Relaxed structures from a DFT study of these cases:
- a 2-atom In cluster on hydroxylated monoclinic HfO2(-111), with 2.3 terminal OH and 2.3 bridging OH per nm²
- a single In adatom on hydroxylated monoclinic HfO2(-111), with 2.3 terminal OH and 2.3 bridging OH per nm²
- a 3-atom In cluster on hydroxylated monoclinic HfO2(-111), with 2.3 terminal OH and 2.3 bridging OH per nm²
- a 4-atom In cluster on hydroxylated monoclinic HfO2(-111), with 2.3 terminal OH and 2.3 bridging OH per nm²
- a 5-atom In cluster on hydroxylated monoclinic HfO2(-111), with 2.3 terminal OH and 2.3 bridging OH per nm²
- a 6-atom In cluster on hydroxylated monoclinic HfO2(-111), with 2.3 terminal OH and 2.3 bridging OH per nm²

They can include metastable forms and reference structures, such as a clean host or a free molecule. Learned potentials proposed many of the starting structures, and made any amorphous part.

A slab (H12Hf36InO78, net moment 1 μB), relaxed in r2SCAN+rVV10 with the first 45 atoms held:
127
Lattice="11.8704 0 0 -4.9449 11.0328 0 0 0 29.8" pbc="T T F"
H 5.752 0.768 2.002
H 0.146 4.445 2.002
H 6.412 8.123 2.002
O 6.536 0.736 2.554
O 0.931 4.414 2.554
O 7.197 8.091 2.554
H 7.313 2.318 2.788
H 1.708 5.995 2.788
H -3.897 9.673 2.788
O 7.826 3.063 3.194
O 2.221 6.74 3.194
O -3.384 10.418 3.194
O 10.59 0.437 3.717
O 4.985 4.115 3.717
O -0.62 7.792 3.717
O 4.18 0.523 3.891
O -1.425 4.201 3.891
O 4.84 7.878 3.891
O 1.743 1.993 4.308
Hf 9.5 2.306 4.263
O 8.008 5.67 4.308
Hf 3.895 5.984 4.263
O 2.403 9.348 4.308
Hf -1.71 9.662 4.263
Hf 6.26 0.164 4.484
O 8.253 0.694 4.527
Hf 3.756 2.563 4.467
Hf 0.655 3.842 4.484
O 2.648 4.372 4.527
Hf -1.849 6.241 4.467
Hf 6.92 7.519 4.484
O -2.957 8.05 4.527
Hf 4.416 9.918 4.467
Hf 0.508 0.409 4.787
Hf 6.773 4.087 4.787
Hf 1.168 7.764 4.787
O 5.818 2.115 5.187
O 0.212 5.793 5.187
O 6.478 9.47 5.187
O -0.556 2.245 5.378
O 5.71 5.923 5.378
O 0.105 9.6 5.378
O 8.502 3.201 5.728
O 2.897 6.879 5.728
O -2.708 10.556 5.728
O 3.695 2.767 6.434
O -1.903 6.447 6.434
O 4.358 10.118 6.433
O 6.613 0.146 6.785
O 1.011 3.83 6.793
O 7.268 7.502 6.793
O 0.205 0.3 6.937
O 6.467 3.979 6.943
O 0.868 7.651 6.942
Hf 5.491 1.975 7.293
Hf -0.116 5.655 7.293
Hf 6.151 9.332 7.295
Hf -0.27 2.277 7.545
Hf 0.392 9.63 7.546
O 4.224 0.408 7.612
O -1.379 4.091 7.613
Hf 5.992 5.955 7.58
O 4.882 7.769 7.629
O 9.627 1.686 7.675
Hf 8.507 3.501 7.749
O 4.009 5.357 7.684
O -1.583 9.03 7.678
Hf -2.698 10.843 7.749
Hf 2.911 7.176 7.753
Hf 8.361 0.125 7.979
Hf 2.756 3.789 7.992
Hf -2.857 7.471 7.986
O 8.041 5.477 8.35
O 1.767 1.787 8.353
O 2.432 9.149 8.356
O 7.234 1.959 8.494
O 1.626 5.635 8.527
O -3.976 9.307 8.501
O 4.537 2.986 8.843
O 5.215 10.37 8.84
O -1.058 6.664 8.85
O -0.273 2.553 9.58
O 5.976 6.19 9.603
O 0.379 9.888 9.576
O 8.805 3.522 9.917
O -2.403 10.869 9.918
O 3.203 7.209 9.951
O 8.032 0.004 10.065
O 2.405 3.647 10.097
O -3.179 7.345 10.083
Hf 1.479 1.67 10.498
Hf 7.709 5.359 10.505
Hf 2.128 9.049 10.511
O 5.603 1.367 10.732
Hf 7.591 1.927 10.809
Hf 4.5 3.168 10.81
O 0.01 5.079 10.822
Hf 1.997 5.622 10.769
Hf -1.122 6.894 10.806
O 6.259 8.777 10.774
Hf -3.618 9.283 10.815
Hf 5.157 10.6 10.8
O 0.249 0.107 10.995
Hf -1.27 3.474 11.032
O 6.51 3.752 11.018
O 0.895 7.455 10.988
Hf -0.599 10.81 11.044
Hf 4.992 7.228 11.105
O 4.068 5.167 11.339
O 9.668 1.59 11.418
O -1.542 8.916 11.412
O 3.918 9.094 11.541
O 3.259 1.635 11.573
O -2.341 5.34 11.563
O 0.419 2.691 12.114
O 6.732 6.386 12.082
O 1.076 10.059 12.105
H 7.224 7.115 12.535
H 1.594 10.811 12.504
H 0.97 3.354 12.563
O 7.304 1.307 12.723
O -3.886 8.72 12.747
O 1.903 5.288 12.818
H 8.075 1.274 13.295
H 1.165 5.626 13.333
H -3.1 8.699 13.298
In 4.161 5.56 13.7

A slab (H12Hf36InO78, net moment 1 μB), relaxed in PBEsol with the first 45 atoms held:
127
Lattice="11.8704 0 0 -4.9449 11.0328 0 0 0 29.8" pbc="T T F"
H 5.752 0.768 2.002
H 0.146 4.445 2.002
H 6.412 8.123 2.002
O 6.536 0.736 2.554
O 0.931 4.414 2.554
O 7.197 8.091 2.554
H 7.313 2.318 2.788
H 1.708 5.995 2.788
H -3.897 9.673 2.788
O 7.826 3.063 3.194
O 2.221 6.74 3.194
O -3.384 10.418 3.194
O 10.59 0.437 3.717
O 4.985 4.115 3.717
O -0.62 7.792 3.717
O 4.18 0.523 3.891
O -1.425 4.201 3.891
O 4.84 7.878 3.891
O 1.743 1.993 4.308
Hf 9.5 2.306 4.263
O 8.008 5.67 4.308
Hf 3.895 5.984 4.263
O 2.403 9.348 4.308
Hf -1.71 9.662 4.263
Hf 6.26 0.164 4.484
O 8.253 0.694 4.527
Hf 3.756 2.563 4.467
Hf 0.655 3.842 4.484
O 2.648 4.372 4.527
Hf -1.849 6.241 4.467
Hf 6.92 7.519 4.484
O -2.957 8.05 4.527
Hf 4.416 9.918 4.467
Hf 0.508 0.409 4.787
Hf 6.773 4.087 4.787
Hf 1.168 7.764 4.787
O 5.818 2.115 5.187
O 0.212 5.793 5.187
O 6.478 9.47 5.187
O -0.556 2.245 5.378
O 5.71 5.923 5.378
O 0.105 9.6 5.378
O 8.502 3.201 5.728
O 2.897 6.879 5.728
O -2.708 10.556 5.728
O 3.698 2.774 6.433
O -1.9 6.452 6.433
O 4.36 10.122 6.432
O 6.614 0.15 6.786
O 1.013 3.833 6.794
O 7.27 7.505 6.793
O 0.209 0.301 6.934
O 6.471 3.981 6.941
O 0.871 7.653 6.939
Hf 5.491 1.973 7.285
Hf -0.115 5.652 7.287
Hf 6.151 9.329 7.288
Hf -0.266 2.281 7.543
Hf 0.397 9.634 7.545
O 4.222 0.409 7.6
O -1.382 4.091 7.601
Hf 5.997 5.96 7.578
O 4.88 7.769 7.619
O 9.63 1.69 7.684
O 4.013 5.361 7.693
O -1.58 9.033 7.688
Hf 8.504 3.503 7.751
Hf 2.907 7.176 7.754
Hf -2.7 10.844 7.75
Hf 8.364 0.13 7.98
Hf 2.758 3.796 7.995
Hf -2.854 7.475 7.988
O 1.763 1.789 8.356
O 8.039 5.48 8.352
O 2.427 9.151 8.36
O 7.234 1.959 8.497
O 1.627 5.635 8.528
O -3.976 9.307 8.503
O 4.537 2.982 8.838
O -1.056 6.66 8.845
O 5.218 10.366 8.834
O -0.272 2.567 9.576
O 5.979 6.202 9.599
O 0.381 9.905 9.572
O 8.804 3.526 9.918
O -2.402 10.873 9.918
O 3.203 7.214 9.95
O 8.041 0.009 10.059
O 2.41 3.652 10.094
O -3.174 7.351 10.077
Hf 1.481 1.675 10.498
Hf 7.702 5.366 10.51
Hf 2.126 9.054 10.515
O 5.611 1.378 10.746
Hf 7.598 1.933 10.799
Hf 4.499 3.17 10.803
O 0.012 5.09 10.835
Hf 2.008 5.629 10.773
Hf -1.121 6.893 10.799
O 6.265 8.792 10.785
Hf -3.61 9.29 10.804
Hf 5.159 10.603 10.792
O 0.252 0.113 11.003
Hf -1.264 3.48 11.032
O 6.513 3.755 11.03
O 0.897 7.458 10.995
Hf -0.59 10.813 11.049
Hf 4.997 7.236 11.096
O 4.074 5.17 11.331
O 9.67 1.597 11.424
O -1.542 8.922 11.419
O 3.924 9.099 11.534
O 3.264 1.639 11.564
O -2.34 5.347 11.554
O 0.431 2.711 12.108
O 6.727 6.413 12.08
O 1.09 10.079 12.095
H 0.991 3.42 12.509
H 7.244 7.189 12.496
H 1.626 10.873 12.472
O 7.316 1.236 12.702
O 7.991 8.639 12.722
O 1.897 5.213 12.811
H 8.121 1.167 13.24
H -3.06 8.583 13.24
H 1.149 5.561 13.322
In 4.158 5.594 13.704

A slab (H12Hf36InO78, net moment 1 μB), relaxed in rev-vdW-DF2 with the first 45 atoms held:
127
Lattice="11.8704 0 0 -4.9449 11.0328 0 0 0 29.8" pbc="T T F"
H 5.752 0.768 2.002
H 0.146 4.445 2.002
H 6.412 8.123 2.002
O 6.536 0.736 2.554
O 0.931 4.414 2.554
O 7.197 8.091 2.554
H 7.313 2.318 2.788
H 1.708 5.995 2.788
H -3.897 9.673 2.788
O 7.826 3.063 3.194
O 2.221 6.74 3.194
O -3.384 10.418 3.194
O 10.59 0.437 3.717
O 4.985 4.115 3.717
O -0.62 7.792 3.717
O 4.18 0.523 3.891
O -1.425 4.201 3.891
O 4.84 7.878 3.891
O 1.743 1.993 4.308
Hf 9.5 2.306 4.263
O 8.008 5.67 4.308
Hf 3.895 5.984 4.263
O 2.403 9.348 4.308
Hf -1.71 9.662 4.263
Hf 6.26 0.164 4.484
O 8.253 0.694 4.527
Hf 3.756 2.563 4.467
Hf 0.655 3.842 4.484
O 2.648 4.372 4.527
Hf -1.849 6.241 4.467
Hf 6.92 7.519 4.484
O -2.957 8.05 4.527
Hf 4.416 9.918 4.467
Hf 0.508 0.409 4.787
Hf 6.773 4.087 4.787
Hf 1.168 7.764 4.787
O 5.818 2.115 5.187
O 0.212 5.793 5.187
O 6.478 9.47 5.187
O -0.556 2.245 5.378
O 5.71 5.923 5.378
O 0.105 9.6 5.378
O 8.502 3.201 5.728
O 2.897 6.879 5.728
O -2.708 10.556 5.728
O 3.692 2.769 6.449
O -1.906 6.447 6.449
O 4.354 10.118 6.448
O 6.617 0.145 6.801
O 1.016 3.83 6.809
O 7.272 7.501 6.809
O 0.205 0.296 6.953
O 6.468 3.976 6.959
O 0.868 7.648 6.958
Hf 5.492 1.975 7.307
Hf -0.116 5.654 7.309
Hf 6.151 9.33 7.31
O 4.221 0.407 7.633
Hf -0.267 2.276 7.571
O -1.382 4.089 7.634
Hf 5.996 5.954 7.607
Hf 0.395 9.63 7.572
O 9.627 1.679 7.695
O 4.011 5.351 7.704
O 4.88 7.766 7.653
O -1.583 9.024 7.698
Hf 8.502 3.494 7.77
Hf 2.905 7.168 7.771
Hf -2.703 10.836 7.769
Hf 8.36 0.118 8.014
Hf 2.755 3.784 8.025
Hf -2.858 7.465 8.02
O 1.767 1.783 8.389
O 8.043 5.473 8.385
O 2.43 9.144 8.392
O 7.23 1.952 8.532
O -3.981 9.3 8.539
O 1.623 5.628 8.564
O 4.543 2.98 8.882
O -1.053 6.658 8.887
O 5.221 10.362 8.879
O -0.28 2.543 9.621
O 5.97 6.176 9.644
O 0.372 9.882 9.617
O 8.808 3.514 9.958
O 3.205 7.202 9.991
O -2.399 10.861 9.958
O 2.408 3.64 10.145
O -3.18 7.337 10.132
O 3.089 11.028 10.114
Hf 1.481 1.661 10.548
Hf 7.708 5.351 10.558
Hf 2.128 9.04 10.561
O 5.607 1.358 10.79
Hf 2.004 5.614 10.836
O 6.262 8.764 10.829
Hf 7.595 1.919 10.873
Hf 4.498 3.163 10.859
O 0.011 5.067 10.869
Hf -1.122 6.881 10.855
Hf -3.615 9.276 10.878
Hf 5.157 10.587 10.851
O 0.25 0.1 11.062
Hf -1.269 3.462 11.094
O 6.511 3.745 11.089
O 0.895 7.448 11.053
Hf -0.598 10.798 11.108
Hf 4.988 7.211 11.163
O 4.067 5.161 11.418
O 9.669 1.577 11.491
O -1.544 8.906 11.486
O 3.259 1.627 11.642
O -2.341 5.329 11.634
O 3.916 9.079 11.613
O 0.426 2.684 12.183
O 6.731 6.376 12.153
O 1.082 10.049 12.172
H 0.981 3.364 12.626
H 7.234 7.122 12.6
H 1.606 10.812 12.577
O 7.308 1.288 12.801
O -3.89 8.699 12.822
O 1.88 5.269 12.895
H 8.098 1.246 13.365
H 1.119 5.614 13.389
H -3.09 8.673 13.37
In 4.16 5.61 13.862

A slab (H12Hf36In2O78), relaxed in r2SCAN+rVV10 with the first 45 atoms held:
128
Lattice="11.8704 0 0 -4.9449 11.0328 0 0 0 29.8" pbc="T T F"
H 5.752 0.768 2.002
H 0.146 4.445 2.002
H 6.412 8.123 2.002
O 6.536 0.736 2.554
O 0.931 4.414 2.554
O 7.197 8.091 2.554
H 7.313 2.318 2.788
H 1.708 5.995 2.788
H -3.897 9.673 2.788
O 7.826 3.063 3.194
O 2.221 6.74 3.194
O -3.384 10.418 3.194
O 10.59 0.437 3.717
O 4.985 4.115 3.717
O -0.62 7.792 3.717
O 4.18 0.523 3.891
O -1.425 4.201 3.891
O 4.84 7.878 3.891
O 1.743 1.993 4.308
Hf 9.5 2.306 4.263
O 8.008 5.67 4.308
Hf 3.895 5.984 4.263
O 2.403 9.348 4.308
Hf -1.71 9.662 4.263
Hf 6.26 0.164 4.484
O 8.253 0.694 4.527
Hf 3.756 2.563 4.467
Hf 0.655 3.842 4.484
O 2.648 4.372 4.527
Hf -1.849 6.241 4.467
Hf 6.92 7.519 4.484
O -2.957 8.05 4.527
Hf 4.416 9.918 4.467
Hf 0.508 0.409 4.787
Hf 6.773 4.087 4.787
Hf 1.168 7.764 4.787
O 5.818 2.115 5.187
O 0.212 5.793 5.187
O 6.478 9.47 5.187
O -0.556 2.245 5.378
O 5.71 5.923 5.378
O 0.105 9.6 5.378
O 8.502 3.201 5.728
O 2.897 6.879 5.728
O -2.708 10.556 5.728
O 3.702 2.775 6.434
O -1.912 6.44 6.43
O 4.364 10.126 6.434
O 6.612 0.151 6.789
O 1.01 3.825 6.788
O 7.277 7.507 6.793
O 0.209 0.298 6.946
O 6.467 3.976 6.938
O 0.863 7.654 6.946
Hf 5.492 1.982 7.295
Hf -0.114 5.653 7.292
Hf 6.151 9.335 7.293
Hf 5.993 5.955 7.541
O 4.22 0.416 7.603
Hf -0.267 2.281 7.565
O -1.38 4.082 7.61
O 4.884 7.768 7.609
Hf 0.389 9.639 7.569
O 9.63 1.676 7.685
O 4.017 5.362 7.675
O -1.587 9.035 7.694
Hf -2.69 10.856 7.748
Hf 8.517 3.486 7.754
Hf 2.902 7.171 7.75
Hf 8.357 0.119 7.983
Hf 2.753 3.799 7.987
Hf -2.841 7.459 7.986
O 1.78 1.802 8.347
O 2.439 9.154 8.342
O 8.029 5.465 8.35
O 7.234 1.953 8.504
O 1.622 5.628 8.515
O -3.975 9.311 8.524
O 4.548 3.009 8.849
O -1.074 6.639 8.83
O 5.21 10.346 8.848
O -0.268 2.543 9.603
O 5.978 6.214 9.578
O 0.395 9.931 9.588
O 8.811 3.512 9.934
O 3.213 7.199 9.913
O -2.394 10.897 9.934
O 2.426 3.681 10.09
O -3.198 7.327 10.091
O 3.093 11.022 10.08
Hf 1.481 1.685 10.499
Hf 7.728 5.346 10.488
Hf 2.126 9.048 10.485
Hf -3.617 9.3 10.749
O 5.605 1.416 10.766
Hf 7.595 1.928 10.819
Hf 4.497 3.235 10.811
Hf 1.983 5.618 10.815
Hf -1.115 6.889 10.812
O 6.27 8.748 10.794
Hf 5.147 10.568 10.806
O -0.012 5.064 10.854
O 0.906 7.455 10.926
O 0.246 0.079 10.996
O 6.506 3.782 11.002
Hf 4.998 7.148 11.037
Hf -1.27 3.439 11.119
Hf -0.599 10.891 11.102
O -1.513 8.897 11.27
O 9.672 1.543 11.417
O 4.044 5.264 11.44
O 3.273 1.709 11.557
O -2.371 5.325 11.556
O 3.928 9.016 11.567
O 0.481 2.638 12.095
O 6.69 6.379 12.107
O 1.127 10.05 12.079
H 7.249 7.082 12.498
H 1.62 10.77 12.544
H 0.955 3.332 12.59
O 7.322 1.362 12.746
O 1.667 5.189 12.803
O -3.683 8.771 12.768
H 8.102 1.373 13.309
H 7.534 9.17 13.35
H 2.442 5.19 13.374
In -1.316 8.874 13.616
In -0.927 5.477 13.707

A slab (H12Hf36In2O78), relaxed in PBEsol with the first 45 atoms held:
128
Lattice="11.8704 0 0 -4.9449 11.0328 0 0 0 29.8" pbc="T T F"
H 5.752 0.768 2.002
H 0.146 4.445 2.002
H 6.412 8.123 2.002
O 6.536 0.736 2.554
O 0.931 4.414 2.554
O 7.197 8.091 2.554
H 7.313 2.318 2.788
H 1.708 5.995 2.788
H -3.897 9.673 2.788
O 7.826 3.063 3.194
O 2.221 6.74 3.194
O -3.384 10.418 3.194
O 10.59 0.437 3.717
O 4.985 4.115 3.717
O -0.62 7.792 3.717
O 4.18 0.523 3.891
O -1.425 4.201 3.891
O 4.84 7.878 3.891
O 1.743 1.993 4.308
Hf 9.5 2.306 4.263
O 8.008 5.67 4.308
Hf 3.895 5.984 4.263
O 2.403 9.348 4.308
Hf -1.71 9.662 4.263
Hf 6.26 0.164 4.484
O 8.253 0.694 4.527
Hf 3.756 2.563 4.467
Hf 0.655 3.842 4.484
O 2.648 4.372 4.527
Hf -1.849 6.241 4.467
Hf 6.92 7.519 4.484
O -2.957 8.05 4.527
Hf 4.416 9.918 4.467
Hf 0.508 0.409 4.787
Hf 6.773 4.087 4.787
Hf 1.168 7.764 4.787
O 5.818 2.115 5.187
O 0.212 5.793 5.187
O 6.478 9.47 5.187
O -0.556 2.245 5.378
O 5.71 5.923 5.378
O 0.105 9.6 5.378
O 8.502 3.201 5.728
O 2.897 6.879 5.728
O -2.708 10.556 5.728
O 3.704 2.78 6.433
O -1.911 6.445 6.429
O 4.366 10.131 6.433
O 6.612 0.154 6.789
O 1.01 3.828 6.789
O 7.277 7.511 6.794
O 0.212 0.3 6.943
O 6.471 3.977 6.935
O 0.867 7.656 6.943
Hf 5.491 1.979 7.288
Hf -0.115 5.649 7.284
Hf 6.15 9.331 7.286
Hf 5.997 5.96 7.538
O 4.218 0.417 7.593
Hf -0.263 2.285 7.566
O -1.383 4.083 7.601
O 4.881 7.769 7.598
Hf 0.393 9.643 7.568
O 9.632 1.68 7.693
O 4.019 5.366 7.683
O -1.586 9.038 7.7
Hf -2.695 10.857 7.749
Hf 8.514 3.488 7.755
Hf 2.898 7.173 7.752
Hf 8.359 0.124 7.984
Hf 2.756 3.804 7.989
Hf -2.839 7.465 7.989
O 1.777 1.805 8.348
O 2.434 9.156 8.345
O 8.023 5.466 8.353
O 7.234 1.953 8.504
O 1.621 5.629 8.517
O -3.975 9.312 8.525
O 4.55 3.005 8.844
O -1.072 6.634 8.824
O 5.211 10.343 8.841
O -0.266 2.555 9.601
O 5.977 6.23 9.573
O 0.396 9.945 9.583
O 8.808 3.516 9.935
O 3.21 7.203 9.914
O -2.396 10.9 9.934
O 2.434 3.687 10.085
O -3.195 7.332 10.085
O 3.1 11.03 10.073
Hf 1.478 1.689 10.501
Hf 7.725 5.351 10.489
Hf 2.12 9.055 10.49
Hf -3.61 9.306 10.743
O 5.608 1.429 10.776
Hf 7.6 1.934 10.807
Hf 4.495 3.237 10.803
Hf 1.991 5.624 10.806
Hf -1.117 6.89 10.802
O 6.271 8.761 10.8
Hf 5.146 10.569 10.797
O -0.009 5.075 10.867
O 0.909 7.459 10.938
O 0.247 0.084 11.003
O 6.507 3.787 11.011
Hf 5.004 7.154 11.037
Hf -1.267 3.443 11.124
Hf -0.594 10.896 11.102
O -1.509 8.899 11.257
O 9.67 1.55 11.423
O 4.044 5.272 11.444
O 3.278 1.714 11.549
O -2.37 5.331 11.546
O 3.93 9.024 11.555
O 0.497 2.659 12.087
O 6.701 6.403 12.095
O 1.133 10.076 12.072
H 0.982 3.405 12.536
H 7.272 7.144 12.453
H 1.646 10.846 12.5
O 7.326 1.286 12.721
O -3.692 8.697 12.75
O 1.678 5.104 12.784
H 8.137 1.261 13.256
H 2.479 5.093 13.336
H 7.532 9.118 13.34
In -1.313 8.848 13.602
In -0.879 5.45 13.66

A slab (H12Hf36In2O78), relaxed in rev-vdW-DF2 with the first 45 atoms held:
128
Lattice="11.8704 0 0 -4.9449 11.0328 0 0 0 29.8" pbc="T T F"
H 5.752 0.768 2.002
H 0.146 4.445 2.002
H 6.412 8.123 2.002
O 6.536 0.736 2.554
O 0.931 4.414 2.554
O 7.197 8.091 2.554
H 7.313 2.318 2.788
H 1.708 5.995 2.788
H -3.897 9.673 2.788
O 7.826 3.063 3.194
O 2.221 6.74 3.194
O -3.384 10.418 3.194
O 10.59 0.437 3.717
O 4.985 4.115 3.717
O -0.62 7.792 3.717
O 4.18 0.523 3.891
O -1.425 4.201 3.891
O 4.84 7.878 3.891
O 1.743 1.993 4.308
Hf 9.5 2.306 4.263
O 8.008 5.67 4.308
Hf 3.895 5.984 4.263
O 2.403 9.348 4.308
Hf -1.71 9.662 4.263
Hf 6.26 0.164 4.484
O 8.253 0.694 4.527
Hf 3.756 2.563 4.467
Hf 0.655 3.842 4.484
O 2.648 4.372 4.527
Hf -1.849 6.241 4.467
Hf 6.92 7.519 4.484
O -2.957 8.05 4.527
Hf 4.416 9.918 4.467
Hf 0.508 0.409 4.787
Hf 6.773 4.087 4.787
Hf 1.168 7.764 4.787
O 5.818 2.115 5.187
O 0.212 5.793 5.187
O 6.478 9.47 5.187
O -0.556 2.245 5.378
O 5.71 5.923 5.378
O 0.105 9.6 5.378
O 8.502 3.201 5.728
O 2.897 6.879 5.728
O -2.708 10.556 5.728
O 3.697 2.774 6.448
O -1.916 6.441 6.446
O 4.36 10.126 6.448
O 6.615 0.149 6.805
O 1.013 3.825 6.805
O 7.281 7.507 6.81
O 0.209 0.295 6.962
O 6.468 3.973 6.953
O 0.864 7.652 6.962
Hf 5.491 1.98 7.309
Hf -0.115 5.652 7.308
Hf 6.151 9.333 7.308
O 4.217 0.414 7.628
Hf -0.265 2.28 7.592
O -1.384 4.081 7.635
Hf 5.996 5.954 7.566
O 4.881 7.766 7.632
Hf 0.393 9.637 7.596
O 9.629 1.671 7.703
O 4.017 5.356 7.692
O -1.588 9.028 7.712
Hf 8.51 3.48 7.773
Hf 2.896 7.165 7.77
Hf -2.697 10.849 7.767
Hf 8.355 0.114 8.016
Hf 2.752 3.794 8.02
Hf -2.842 7.454 8.022
O 1.779 1.797 8.381
O 8.027 5.459 8.387
O 2.439 9.148 8.378
O 7.229 1.947 8.538
O 1.617 5.623 8.552
O -3.979 9.306 8.561
O 4.554 3.002 8.886
O -1.067 6.632 8.874
O 5.214 10.34 8.884
O -0.275 2.534 9.643
O 5.969 6.205 9.618
O 0.388 9.916 9.627
O 8.812 3.503 9.973
O 3.214 7.19 9.953
O -2.393 10.89 9.973
O 2.427 3.674 10.136
O -3.2 7.318 10.139
O 3.092 11.017 10.127
Hf 1.478 1.676 10.547
Hf 7.728 5.336 10.538
Hf 2.122 9.038 10.537
O 5.606 1.405 10.818
O 6.268 8.737 10.836
Hf -3.612 9.293 10.81
Hf 7.597 1.92 10.879
Hf 4.495 3.224 10.86
O -0.009 5.052 10.911
Hf 1.988 5.61 10.876
Hf -1.118 6.877 10.867
Hf 5.146 10.555 10.854
O 0.907 7.447 11.004
O 0.244 0.074 11.058
O 6.506 3.775 11.072
Hf 4.997 7.136 11.097
Hf -1.273 3.429 11.179
Hf -0.604 10.878 11.159
O -1.516 8.886 11.34
O 9.669 1.534 11.49
O 4.043 5.253 11.511
O 3.271 1.699 11.624
O -2.375 5.312 11.626
O 3.925 9.006 11.634
O 1.126 10.042 12.148
O 0.487 2.628 12.162
O 6.695 6.373 12.175
H 0.978 3.335 12.645
H 7.254 7.091 12.569
H 1.628 10.782 12.605
O 7.314 1.339 12.818
O -3.705 8.777 12.845
O 1.676 5.153 12.877
H 8.104 1.34 13.383
H 2.469 5.151 13.441
H 7.51 9.202 13.422
In -1.303 8.898 13.747
In -0.921 5.452 13.828

A slab (H12Hf36In3O78, net moment 1 μB), relaxed in r2SCAN+rVV10 with the first 45 atoms held:
129
Lattice="11.8704 0 0 -4.9449 11.0328 0 0 0 29.8" pbc="T T F"
H 5.752 0.768 2.002
H 0.146 4.445 2.002
H 6.412 8.123 2.002
O 6.536 0.736 2.554
O 0.931 4.414 2.554
O 7.197 8.091 2.554
H 7.313 2.318 2.788
H 1.708 5.995 2.788
H -3.897 9.673 2.788
O 7.826 3.063 3.194
O 2.221 6.74 3.194
O -3.384 10.418 3.194
O 10.59 0.437 3.717
O 4.985 4.115 3.717
O -0.62 7.792 3.717
O 4.18 0.523 3.891
O -1.425 4.201 3.891
O 4.84 7.878 3.891
O 1.743 1.993 4.308
Hf 9.5 2.306 4.263
O 8.008 5.67 4.308
Hf 3.895 5.984 4.263
O 2.403 9.348 4.308
Hf -1.71 9.662 4.263
Hf 6.26 0.164 4.484
O 8.253 0.694 4.527
Hf 3.756 2.563 4.467
Hf 0.655 3.842 4.484
O 2.648 4.372 4.527
Hf -1.849 6.241 4.467
Hf 6.92 7.519 4.484
O -2.957 8.05 4.527
Hf 4.416 9.918 4.467
Hf 0.508 0.409 4.787
Hf 6.773 4.087 4.787
Hf 1.168 7.764 4.787
O 5.818 2.115 5.187
O 0.212 5.793 5.187
O 6.478 9.47 5.187
O -0.556 2.245 5.378
O 5.71 5.923 5.378
O 0.105 9.6 5.378
O 8.502 3.201 5.728
O 2.897 6.879 5.728
O -2.708 10.556 5.728
O 3.7 2.756 6.434
O -1.911 6.438 6.431
O 4.363 10.125 6.44
O 6.617 0.154 6.801
O 1.002 3.824 6.781
O 7.272 7.511 6.79
O 0.202 0.296 6.943
O 6.47 3.967 6.941
O 0.862 7.654 6.942
Hf 5.492 1.975 7.296
Hf -0.113 5.656 7.291
Hf 6.144 9.343 7.307
Hf 5.995 5.956 7.544
O 4.227 0.411 7.63
Hf -0.278 2.277 7.555
O -1.388 4.089 7.622
O 4.885 7.765 7.621
Hf 0.389 9.636 7.584
O 9.615 1.679 7.681
Hf 8.512 3.49 7.75
O 4.022 5.356 7.662
Hf 2.905 7.168 7.748
O -1.59 9.038 7.675
Hf -2.689 10.853 7.747
Hf 8.369 0.1 8.007
Hf 2.754 3.798 7.97
Hf -2.85 7.468 7.974
O 1.768 1.799 8.336
O 8.032 5.468 8.342
O 2.439 9.151 8.344
O 7.225 1.946 8.542
O 1.626 5.628 8.492
O -3.969 9.319 8.521
O 4.554 3.005 8.845
O -1.065 6.681 8.829
O 5.207 10.348 8.868
O -0.292 2.525 9.587
O 5.976 6.194 9.579
O 0.371 9.851 9.618
O 8.791 3.528 9.929
O 3.196 7.177 9.905
O -2.398 10.911 9.941
O 2.415 3.67 10.054
O -3.214 7.32 10.064
O 3.074 10.994 10.115
Hf 1.458 1.699 10.476
Hf 7.728 5.364 10.5
Hf 2.107 9.006 10.49
O -0.011 5.048 10.72
O 5.579 1.402 10.839
Hf 7.562 1.928 10.772
Hf 4.487 3.251 10.803
Hf 1.978 5.593 10.806
Hf -1.114 6.889 10.789
O 6.266 8.735 10.761
Hf -3.593 9.279 10.752
Hf 5.124 10.518 10.875
O 0.24 0.087 11.026
O 6.504 3.769 11.01
Hf 4.995 7.144 11.04
O 0.898 7.411 11.007
Hf -1.283 3.52 11.054
Hf -0.634 10.839 11.156
O -1.574 8.857 11.334
O 9.649 1.549 11.352
O 4.05 5.25 11.416
O -2.349 5.371 11.55
O 3.224 1.772 11.557
O 3.905 8.962 11.573
O 0.395 2.666 12.103
O 6.674 6.377 12.105
O 1.122 9.981 12.086
H 0.902 3.404 12.539
H 7.178 7.109 12.527
H 1.635 10.584 12.644
O 1.684 4.951 12.714
O 7.5 1.462 12.813
O -3.922 8.788 12.763
H -3.075 8.742 13.222
H 6.709 1.657 13.332
H 2.447 4.924 13.298
In 0.301 0.038 13.58
In 9.658 1.849 13.723
In 3.245 0.774 13.925
